Simulation summary

GGA-PBEsol predicts that Mn2FeCoN4 (space group I-4) has a density of states within about 0.4 eV of the Fermi level of 0.813 states/eV per atom.
optB88-vdW gives NbW7 (space group P4/mmm, #123) a density of states within about 0.4 eV of the Fermi level of 0.427 states/eV per atom.